Relaxed structures from a DFT study of these cases:
- a Si vacancy with added H near the interface of Si3N4 on Si(001)
- a Si vacancy near the interface of Si3N4 on Si(001)

They can include metastable forms and reference structures, such as a clean host or a free molecule. Learned potentials proposed many of the starting structures, and made any amorphous part.

A periodic cell (H19N72Si162, charge +1), relaxed in r2SCAN:
253
Lattice="11.5491 0 0 0 11.5491 0 0.5542 0.4135 28.1478" pbc="T T T"
N 6.864 3.534 0.029
Si 6.564 8.954 0.037
N 11.405 5.032 0.104
N 6.56 10.642 0.125
H 0.095 6.004 0.263
N 4.038 3.938 0.466
N 4.158 0.227 0.577
Si 9.719 0.461 0.793
Si 9.922 4.562 0.98
Si 9.724 8.475 0.96
Si 2.481 3.459 1.144
Si 5.641 3.798 1.211
Si 2.55 11.519 1.236
Si 2.817 7.718 1.327
Si 5.647 11.414 1.412
Si 5.214 7.832 1.542
Si 9.969 2.368 2.218
Si 2.127 5.657 2.347
Si 9.772 6.394 2.378
Si 5.887 5.805 2.508
Si 9.637 10.202 2.485
Si 5.995 1.915 2.575
Si 2.166 9.629 2.576
Si 2.27 1.803 2.706
Si 5.718 9.671 2.93
Si 8.039 2.152 3.724
Si 0.185 6.045 3.703
Si 0.203 2.138 3.788
Si 7.876 6.042 3.771
Si 0.1 9.869 3.768
Si 3.97 5.761 3.889
Si 7.828 9.836 3.951
Si 4.15 1.92 4.055
Si 3.842 9.721 4.221
Si 0.186 4.097 5.113
Si 7.933 4.068 5.117
Si 0.169 7.911 5.149
Si 0.169 0.21 5.192
Si 7.897 0.257 5.224
Si 7.854 7.872 5.246
Si 4.052 3.916 5.304
Si 3.955 7.684 5.324
Si 4.008 0.108 5.492
Si 9.831 4.039 6.517
Si 9.813 0.161 6.598
Si 2.068 4.014 6.565
Si 6.027 4.014 6.564
Si 2.024 7.83 6.618
Si 5.937 7.819 6.609
Si 9.808 7.84 6.56
Si 2.015 0.185 6.687
Si 6.016 0.168 6.681
Si 9.818 2.128 7.917
Si 9.818 5.922 7.946
Si 2.044 2.133 7.985
Si 5.981 2.125 7.979
Si 2.062 5.911 7.964
Si 5.975 5.907 7.974
Si 5.975 9.74 7.976
Si 2.071 9.751 7.974
Si 9.81 9.752 7.953
Si 4.013 2.129 9.294
Si 7.913 2.121 9.315
Si 11.692 2.127 9.348
Si 4.013 5.93 9.295
Si 7.899 5.91 9.33
Si 11.717 5.904 9.344
Si 7.888 9.72 9.34
Si 4.022 9.75 9.305
Si 11.72 9.724 9.352
Si 4.022 0.159 10.593
Si 7.901 0.161 10.614
Si 11.724 11.702 10.625
Si 4.001 4.035 10.685
Si 7.886 4.009 10.737
Si 11.727 4.028 10.748
Si 4.02 7.825 10.7
Si 7.887 7.801 10.735
Si 11.737 7.796 10.744
Si 5.948 0.188 11.928
Si 9.814 11.648 11.977
Si 2.111 11.723 11.956
Si 2.12 4.047 12.108
Si 5.91 4.041 12.055
Si 9.815 4.036 12.104
Si 2.123 7.798 12.124
Si 5.932 7.773 12.086
Si 9.808 7.762 12.104
Si 6.039 9.815 13.248
Si 9.822 2.016 13.301
Si 5.875 2.071 13.337
Si 2.087 9.831 13.326
Si 2.16 2.058 13.358
Si 9.821 9.744 13.364
Si 2.144 5.9 13.602
Si 5.887 5.871 13.558
Si 9.79 5.895 13.573
Si 7.855 2.005 14.544
Si 4.09 9.896 14.529
Si 11.778 2.014 14.654
Si 7.888 9.689 14.689
Si 11.746 9.705 14.745
Si 3.993 2.154 14.856
Si 7.813 5.822 14.917
Si 11.738 5.914 14.944
Si 4.038 5.877 15.106
Si 7.877 11.687 15.902
Si 4.148 8.139 15.977
Si 4.252 11.693 15.994
Si 11.413 11.671 15.956
Si 7.854 3.729 16.087
Si 11.698 3.83 16.092
Si 7.804 7.827 16.166
Si 11.858 7.905 16.254
Si 3.982 3.809 16.609
H 9.64 9.772 17.09
Si 9.79 3.187 17.3
Si 9.772 8.291 17.32
Si 9.655 0.723 17.368
Si 2.38 8.679 17.36
Si 5.938 8.485 17.471
Si 6.081 11.655 17.461
Si 6.164 3.207 17.659
Si 1.774 3.436 17.741
H 1.987 1.059 18.054
N 2.069 10.201 18.058
N 6.148 10.085 18.201
N 6.304 1.527 18.47
N 1.525 1.85 18.504
N 2.802 7.408 18.509
N 5.679 7.338 18.737
H 6.411 6.64 18.838
N 9.791 4.032 18.876
N 6.636 4.327 18.948
N 1.293 4.631 18.945
H 11.614 7.266 18.903
H 6.855 10.03 18.946
N 4 5.093 19.438
Si 4.186 6.826 19.398
N 11.157 9.922 19.449
Si 1.397 7.394 19.523
Si 9.96 11.165 19.476
Si 9.857 8.736 19.626
Si 1.332 10.197 19.616
Si 8.214 4.085 19.684
Si 11.316 4.304 19.775
Si 0.777 1.43 20.056
N 8.765 10.095 20.137
Si 6.427 1.689 20.242
Si 5.346 4.297 20.197
N 10.67 0.91 20.265
Si 2.443 4.947 20.281
H 10.036 1.667 20.502
N 1.717 8.816 20.489
N 7.827 2.635 20.624
N 5.1 2.696 20.694
N 0.494 2.985 20.669
N 1.649 11.586 20.694
N 1.747 6.404 20.825
H 4.02 10.258 20.855
N 9.295 7.779 20.982
N 8.382 5.071 21.091
H 6.109 8.627 21.093
N 4.178 7.189 21.172
N 10.943 5.113 21.284
N 6.002 0.568 21.518
Si 2.611 7.798 21.506
H 6.513 5.78 21.604
Si 8.35 9.223 21.606
N 5.768 5.098 21.669
Si 9.586 6.178 21.69
N 6.624 9.229 21.734
N 3.072 4.405 21.815
N 3.991 10.409 21.866
Si 8.294 3.613 22.006
Si 11.244 3.531 22.061
Si 4.878 1.798 22.161
Si 4.279 5.727 22.214
Si 2.644 11.489 22.176
Si 5.7 10.578 22.296
N 3.162 1.591 22.357
N 9.782 2.806 22.385
H 11.593 8.793 22.483
Si 2.501 3.125 22.834
H 11.02 11.583 22.796
N 11.309 7.99 23.035
N 2.419 8.107 23.097
N 0.817 3.061 23.222
N 8.968 9.554 23.231
N 9.285 6.438 23.422
N 7.987 3.825 23.716
N 5.438 2.042 23.815
Si 9.825 8.101 23.829
N 2.087 10.859 23.767
N 10.889 11.544 23.807
N 8.222 0.959 23.856
Si 9.104 2.429 23.908
N 4.216 5.967 23.92
Si 1.114 7.448 23.909
N 6.054 10.832 24.004
N 1.358 5.806 24.089
H 4.427 7.934 24.247
Si 9.229 11.096 24.177
Si 2.669 9.275 24.298
Si 6.588 0.892 24.443
N 3.084 3.543 24.372
H 0.592 5.303 24.529
Si 8.389 5.345 24.484
Si 2.823 5.217 24.747
N 4.3 8.842 24.685
Si 11.984 2.756 24.844
Si 0.804 11.555 24.759
N 7.039 6.316 24.89
Si 5.492 5.654 25.02
N 10.276 2.525 25.076
Si 4.466 2.808 25.068
N 1.411 8.451 25.307
Si 5.557 9.78 25.288
N 1.297 1.497 25.53
N 10.105 8.408 25.551
N 5.24 4.15 25.791
N 11.947 4.097 25.906
N 8.814 10.848 25.855
N 9.116 4.904 26.015
N 11.901 10.725 26.136
N 6.579 1.016 26.189
Si 11.673 9.046 26.249
N 3.928 1.743 26.317
Si 10.306 3.739 26.251
N 6.987 8.849 26.286
Si 6.767 7.085 26.449
Si 8.826 9.234 26.352
N 2.813 5.345 26.49
N 4.751 10.588 26.526
N 5.19 6.53 26.576
Si 2.308 1.724 26.938
Si 8.004 0.396 27.031
Si 5.038 0.643 27
H 4.026 10.052 26.984
Si 4.442 5.07 27.072
Si 1.417 4.583 27.163
H 10.252 3.27 27.634
Si 8.582 5.093 27.683
N 7.785 6.591 27.699
Si 12.004 11.081 27.814
N 9.036 1.334 27.906
N 2.055 3.186 27.942
H 2.983 8.311 28.046
N 11.61 9.255 28.019
N 2.041 11.889 27.995
H 7.759 2.981 28.118
H 8.387 7.319 28.075
N 8.849 9.007 28.062

A periodic cell (H19N72Si162, charge +1), relaxed in r2SCAN:
253
Lattice="11.5491 0 0 0 11.5491 0 0.5542 0.4135 28.1478" pbc="T T T"
N 6.848 3.543 0.021
Si 6.551 8.967 0.038
N 11.39 5.05 0.103
N 6.539 10.654 0.117
H 0.08 6.021 0.27
N 4.025 3.955 0.453
N 4.144 0.245 0.571
Si 9.706 0.468 0.793
Si 9.91 4.572 0.981
Si 9.718 8.482 0.95
Si 2.471 3.473 1.141
Si 5.628 3.806 1.205
Si 2.537 11.53 1.232
Si 2.818 7.717 1.333
Si 5.633 11.424 1.409
Si 5.215 7.832 1.545
Si 9.967 2.37 2.219
Si 2.128 5.658 2.358
Si 9.77 6.396 2.384
Si 5.887 5.804 2.513
Si 9.64 10.198 2.486
Si 5.991 1.92 2.572
Si 2.17 9.631 2.578
Si 2.27 1.81 2.704
Si 5.72 9.675 2.928
Si 8.039 2.141 3.725
Si 0.186 6.036 3.71
Si 0.205 2.129 3.79
Si 7.879 6.029 3.779
Si 0.106 9.855 3.774
Si 3.976 5.749 3.901
Si 7.833 9.82 3.954
Si 4.152 1.909 4.058
Si 3.85 9.704 4.228
Si 0.198 4.082 5.12
Si 7.944 4.05 5.125
Si 0.182 0.196 5.196
Si 7.909 0.24 5.226
Si 0.183 7.894 5.16
Si 4.067 3.899 5.314
Si 3.973 7.667 5.34
Si 7.865 7.855 5.256
Si 4.022 0.092 5.496
Si 9.846 4.015 6.524
Si 9.828 0.14 6.601
Si 2.082 3.989 6.574
Si 6.044 3.985 6.578
Si 2.04 7.801 6.634
Si 5.958 7.785 6.635
Si 9.824 7.814 6.571
Si 6.032 0.14 6.689
Si 2.031 0.16 6.693
Si 9.842 2.102 7.924
Si 2.066 2.105 7.994
Si 6.006 2.092 7.993
Si 2.087 5.878 7.983
Si 6.012 5.864 8.004
Si 9.845 5.891 7.957
Si 2.096 9.724 7.985
Si 6.005 9.713 7.992
Si 9.836 9.728 7.958
Si 4.036 2.088 9.305
Si 7.943 2.083 9.327
Si 4.042 5.88 9.317
Si 4.05 9.713 9.317
Si 11.716 2.091 9.36
Si 0.192 5.863 9.363
Si 7.946 5.854 9.367
Si 0.196 9.693 9.363
Si 7.924 9.687 9.357
Si 4.048 11.668 10.607
Si 7.955 11.677 10.631
Si 11.755 11.668 10.642
Si 4.035 3.98 10.715
Si 4.058 7.781 10.708
Si 7.939 7.76 10.747
Si 7.958 3.94 10.785
Si 11.757 3.982 10.771
Si 0.216 7.759 10.752
Si 5.99 11.705 11.921
Si 9.86 11.608 12.017
Si 2.14 11.682 11.977
Si 2.143 3.978 12.134
Si 5.96 3.999 12.07
Si 5.979 7.731 12.088
Si 9.85 7.719 12.134
Si 2.156 7.753 12.122
Si 9.889 3.905 12.187
Si 6.107 9.78 13.229
Si 5.976 2.025 13.343
Si 2.108 9.774 13.331
Si 2.186 1.997 13.414
Si 9.88 9.702 13.394
Si 10.012 1.885 13.461
Si 5.928 5.835 13.571
Si 9.817 5.82 13.573
Si 2.173 5.852 13.595
Si 4.141 9.901 14.473
Si 7.952 1.931 14.565
Si 7.933 9.665 14.697
Si 4.066 2.175 14.831
Si 11.779 9.636 14.784
Si 0.415 1.695 14.916
Si 7.852 5.767 14.937
Si 11.762 5.765 14.921
Si 4.06 5.881 15.1
Si 4.384 11.716 15.896
Si 4.133 8.175 15.953
Si 8.008 11.638 15.954
Si 7.899 3.66 16.1
Si 11.734 3.696 16.09
Si 7.795 7.8 16.155
Si 11.781 7.753 16.19
Si 4.002 3.822 16.603
Si 0.419 11.197 16.555
H 9.706 9.717 17.098
Si 2.226 8.641 17.199
Si 9.832 3.1 17.325
Si 9.746 8.232 17.346
Si 9.834 0.596 17.377
Si 5.927 8.498 17.449
Si 6.152 11.652 17.445
Si 6.172 3.205 17.648
Si 1.782 3.483 17.756
N 1.573 10.298 17.793
H 2.163 1.17 18.195
N 6.122 10.085 18.204
N 2.789 7.497 18.431
N 6.299 1.53 18.465
N 1.571 1.908 18.563
N 5.677 7.347 18.709
H 6.377 6.613 18.774
N 9.78 4.021 18.874
N 6.621 4.342 18.935
N 1.27 4.693 18.945
H 11.607 7.348 18.864
H 6.805 10.014 18.971
N 3.968 5.151 19.417
Si 4.172 6.879 19.355
Si 1.395 7.449 19.461
Si 9.873 11.201 19.539
N 11.053 9.928 19.589
Si 1.185 10.258 19.602
Si 8.198 4.09 19.674
Si 9.755 8.755 19.654
Si 11.29 4.346 19.767
Si 0.742 1.48 20.068
Si 6.4 1.709 20.231
Si 5.319 4.334 20.171
N 8.662 10.118 20.166
N 10.64 0.939 20.317
Si 2.413 5.019 20.269
N 1.807 8.908 20.341
H 10.012 1.714 20.511
N 7.801 2.647 20.625
N 5.074 2.731 20.674
N 0.46 3.034 20.666
N 1.616 11.617 20.656
N 1.734 6.5 20.789
H 3.998 10.319 20.839
N 9.204 7.794 20.998
N 8.355 5.082 21.083
N 4.166 7.251 21.134
H 6.019 8.607 21.171
N 10.919 5.164 21.275
Si 2.613 7.894 21.449
N 5.961 0.594 21.508
N 5.732 5.141 21.644
H 6.492 5.808 21.581
Si 8.272 9.234 21.634
Si 9.543 6.2 21.69
N 3.033 4.468 21.797
N 6.551 9.237 21.772
N 3.949 10.447 21.851
Si 8.261 3.631 22.003
Si 4.847 1.833 22.145
Si 11.212 3.579 22.057
Si 4.251 5.782 22.192
Si 2.609 11.531 22.158
N 3.124 1.636 22.323
Si 5.655 10.611 22.302
N 9.757 2.845 22.386
H 11.528 8.866 22.5
Si 2.47 3.174 22.812
H 10.975 11.638 22.79
N 11.266 8.024 23.003
N 2.372 8.183 23.037
N 0.791 3.102 23.211
N 8.923 9.572 23.242
N 9.264 6.452 23.424
N 7.953 3.845 23.714
N 2.054 10.908 23.746
N 5.404 2.068 23.802
Si 9.792 8.119 23.826
N 10.856 11.566 23.801
N 8.196 0.986 23.852
Si 9.08 2.456 23.906
N 4.191 6.015 23.901
Si 1.087 7.49 23.861
N 6.019 10.87 24.004
N 1.34 5.85 24.065
H 4.388 7.964 24.234
Si 9.196 11.118 24.177
N 3.063 3.582 24.349
Si 2.637 9.321 24.269
Si 6.56 0.925 24.441
H 0.572 5.356 24.513
Si 8.363 5.362 24.485
Si 2.799 5.256 24.732
N 4.266 8.881 24.657
Si 11.966 2.792 24.834
Si 0.771 11.59 24.751
N 7.017 6.34 24.883
Si 5.465 5.689 25.006
N 10.258 2.554 25.068
Si 4.436 2.839 25.055
N 1.385 8.487 25.264
Si 5.527 9.806 25.281
N 1.274 1.529 25.523
N 10.085 8.431 25.542
N 5.213 4.182 25.771
N 11.928 4.134 25.895
N 8.79 10.869 25.853
N 9.094 4.923 26.012
N 11.883 10.75 26.125
N 6.559 1.045 26.187
Si 10.29 3.765 26.247
Si 11.656 9.07 26.23
N 3.906 1.77 26.307
N 6.965 8.869 26.281
Si 8.806 9.254 26.347
Si 6.746 7.106 26.444
N 2.792 5.371 26.477
N 4.723 10.614 26.518
N 5.165 6.559 26.564
Si 2.287 1.746 26.934
Si 7.983 0.416 27.03
Si 5.017 0.67 26.994
H 4.008 10.077 26.989
Si 4.422 5.096 27.062
Si 1.4 4.607 27.157
H 10.242 3.282 27.626
Si 8.563 5.108 27.683
N 7.763 6.605 27.693
Si 11.988 11.096 27.807
N 9.019 1.344 27.91
N 2.039 3.209 27.935
N 11.599 9.267 28.001
N 2.025 11.906 27.989
H 7.751 2.992 28.115
H 8.362 7.332 28.074
H 2.982 8.304 28.051
N 8.836 9.021 28.057

A periodic cell (H19N72Si162, charge +1), relaxed in r2SCAN:
253
Lattice="11.5491 0 0 0 11.5491 0 0.5542 0.4135 28.1478" pbc="T T T"
N 6.863 3.531 0.032
Si 6.561 8.95 0.037
N 11.406 5.028 0.106
N 6.559 10.639 0.126
H 0.099 5.999 0.265
N 4.038 3.935 0.467
N 4.158 0.223 0.578
Si 9.718 0.459 0.79
Si 9.921 4.562 0.981
Si 9.721 8.472 0.961
Si 2.482 3.456 1.145
Si 5.641 3.797 1.212
Si 2.55 11.517 1.237
Si 2.818 7.72 1.328
Si 5.648 11.413 1.412
Si 5.213 7.833 1.545
Si 9.969 2.369 2.216
Si 2.128 5.659 2.347
Si 9.772 6.394 2.379
Si 5.888 5.806 2.508
Si 9.636 10.203 2.482
Si 5.996 1.916 2.577
Si 2.167 9.631 2.578
Si 2.272 1.803 2.709
Si 5.72 9.673 2.931
Si 8.04 2.159 3.724
Si 0.187 6.053 3.701
Si 0.204 2.145 3.786
Si 7.877 6.049 3.771
Si 0.101 9.878 3.766
Si 3.971 5.768 3.89
Si 7.83 9.844 3.952
Si 4.152 1.928 4.058
Si 3.844 9.73 4.222
Si 0.189 4.106 5.111
Si 7.936 4.077 5.118
Si 0.172 7.921 5.144
Si 0.171 0.219 5.191
Si 7.9 0.266 5.225
Si 7.858 7.881 5.244
Si 4.056 3.925 5.307
Si 3.958 7.693 5.323
Si 4.011 0.117 5.494
Si 9.836 4.051 6.516
Si 9.817 0.173 6.597
Si 2.07 4.027 6.565
Si 6.032 4.029 6.568
Si 2.026 7.845 6.615
Si 5.94 7.834 6.606
Si 9.814 7.853 6.556
Si 2.017 0.198 6.685
Si 6.02 0.181 6.682
Si 9.824 2.142 7.915
Si 9.828 5.939 7.941
Si 2.047 2.147 7.983
Si 5.987 2.139 7.98
Si 2.064 5.928 7.961
Si 5.982 5.928 7.975
Si 2.075 9.766 7.973
Si 5.98 9.754 7.976
Si 9.817 9.765 7.951
Si 4.017 2.148 9.29
Si 7.922 2.139 9.314
Si 11.697 2.144 9.349
Si 7.911 5.939 9.324
Si 11.723 5.926 9.346
Si 4.015 5.953 9.291
Si 7.895 9.736 9.337
Si 4.026 9.768 9.303
Si 11.725 9.741 9.354
Si 4.027 0.178 10.588
Si 7.911 0.176 10.609
Si 11.729 0.171 10.628
Si 7.896 4.038 10.723
Si 11.732 4.048 10.746
Si 4.005 4.059 10.677
Si 4.022 7.846 10.7
Si 7.906 7.826 10.741
Si 11.746 7.817 10.75
Si 5.957 0.207 11.918
Si 2.119 0.198 11.955
Si 5.921 4.069 12.033
Si 9.82 11.672 11.981
Si 2.126 4.072 12.103
Si 9.817 4.07 12.096
Si 2.129 7.825 12.134
Si 5.941 7.782 12.075
Si 9.826 7.8 12.123
Si 6.061 9.824 13.224
Si 5.891 2.103 13.307
Si 9.818 2.051 13.286
Si 2.1 9.864 13.337
Si 2.167 2.085 13.354
Si 9.852 9.787 13.397
Si 2.154 5.922 13.605
Si 5.888 5.883 13.553
Si 9.795 5.923 13.577
Si 7.854 2.029 14.536
Si 4.119 9.911 14.514
Si 11.766 2.089 14.624
Si 7.893 9.703 14.686
Si 4.022 2.209 14.824
Si 11.784 9.803 14.802
Si 7.812 5.831 14.912
Si 11.747 5.947 14.944
Si 4.043 5.864 15.114
Si 7.867 11.705 15.886
Si 4.358 11.75 15.902
Si 11.427 0.267 16.005
Si 4.172 8.142 15.958
Si 7.845 3.745 16.09
Si 11.692 3.869 16.093
Si 7.801 7.835 16.159
Si 11.851 7.944 16.25
Si 3.947 3.785 16.643
H 9.619 9.786 17.099
Si 9.782 3.204 17.295
Si 9.763 8.305 17.317
Si 2.395 8.572 17.349
Si 9.616 0.753 17.377
Si 5.938 8.485 17.475
Si 6.08 11.661 17.466
Si 6.154 3.21 17.657
H 2.217 10.976 17.69
Si 1.69 3.28 17.761
N 2.178 10.095 18.195
N 6.144 10.088 18.197
N 1.298 1.735 18.376
N 6.309 1.523 18.471
N 2.772 7.362 18.526
N 5.66 7.333 18.734
H 6.395 6.639 18.84
N 9.79 4.025 18.879
N 1.298 4.581 18.941
H 11.581 7.203 18.902
H 6.843 10.035 18.949
N 6.638 4.319 18.952
N 4.005 5.07 19.438
Si 4.177 6.798 19.405
N 11.144 9.916 19.417
Si 1.359 7.322 19.535
Si 9.933 11.16 19.471
Si 9.843 8.721 19.622
Si 8.217 4.072 19.687
Si 1.288 10.169 19.719
Si 11.324 4.26 19.78
Si 0.735 1.406 19.969
N 8.752 10.071 20.13
Si 6.428 1.677 20.245
Si 5.352 4.281 20.2
N 10.639 0.868 20.304
Si 2.444 4.894 20.268
N 1.656 8.748 20.503
H 10.018 1.618 20.591
N 7.824 2.624 20.629
N 5.1 2.681 20.695
N 0.489 2.941 20.68
N 1.624 11.571 20.711
N 1.743 6.347 20.831
H 4.015 10.258 20.85
N 9.298 7.762 20.98
N 8.38 5.057 21.096
H 6.099 8.605 21.102
N 4.162 7.167 21.172
N 10.942 5.081 21.287
N 5.999 0.552 21.518
Si 2.587 7.748 21.512
H 6.516 5.764 21.613
Si 8.343 9.205 21.607
N 5.767 5.085 21.672
Si 9.593 6.155 21.691
N 6.617 9.212 21.736
N 3.079 4.374 21.814
N 3.982 10.398 21.861
Si 8.294 3.598 22.011
Si 11.245 3.499 22.064
Si 4.875 1.784 22.162
Si 4.273 5.701 22.215
Si 2.636 11.482 22.179
Si 5.692 10.563 22.296
N 3.163 1.575 22.362
N 9.777 2.786 22.393
H 11.591 8.781 22.495
Si 2.496 3.105 22.837
H 11.013 11.593 22.796
N 11.305 7.974 23.04
N 2.41 8.089 23.098
N 0.815 3.045 23.233
N 8.964 9.54 23.23
N 9.283 6.424 23.422
N 7.984 3.813 23.721
N 5.437 2.031 23.815
Si 9.82 8.086 23.832
N 2.083 10.845 23.77
N 10.886 11.534 23.807
N 8.218 0.945 23.858
Si 9.099 2.416 23.915
N 4.212 5.952 23.918
Si 1.108 7.432 23.918
N 6.047 10.82 24.003
N 1.355 5.79 24.091
H 4.422 7.921 24.249
Si 9.227 11.084 24.176
Si 2.663 9.261 24.296
Si 6.584 0.879 24.442
N 3.082 3.529 24.374
H 0.589 5.282 24.521
Si 8.386 5.334 24.485
Si 2.82 5.202 24.747
N 4.294 8.831 24.684
Si 0.8 11.544 24.76
Si 11.978 2.743 24.852
N 7.037 6.306 24.889
Si 5.489 5.644 25.019
N 10.27 2.512 25.085
Si 4.465 2.797 25.068
N 1.407 8.438 25.311
Si 5.551 9.769 25.288
N 1.294 1.485 25.536
N 10.1 8.398 25.554
N 5.238 4.14 25.791
N 11.942 4.085 25.913
N 8.813 10.838 25.855
N 9.113 4.897 26.017
N 11.898 10.714 26.137
N 6.577 1.005 26.188
N 3.927 1.732 26.318
Si 10.301 3.731 26.256
N 6.982 8.841 26.287
Si 11.669 9.037 26.252
Si 6.763 7.077 26.448
Si 8.823 9.225 26.352
N 2.811 5.335 26.49
N 4.749 10.577 26.529
N 5.186 6.522 26.573
Si 2.307 1.716 26.939
Si 5.037 0.633 27
H 4.019 10.044 26.984
Si 8.003 11.938 27.029
Si 4.44 5.062 27.071
Si 1.415 4.575 27.165
H 10.245 3.269 27.642
Si 8.581 5.09 27.684
N 7.781 6.585 27.699
Si 12.003 11.075 27.814
N 9.034 1.329 27.904
N 2.056 3.179 27.944
H 2.986 8.315 28.047
N 11.608 9.248 28.022
N 2.04 11.882 27.998
H 7.758 2.977 28.12
H 8.38 7.315 28.075
N 8.845 9.001 28.064
